With PBEsol, we obtain for FeB-type titanium monoboride (110) (d_slab = 6.8 Å) a surface energy per unit area of 3.48 J/m^2.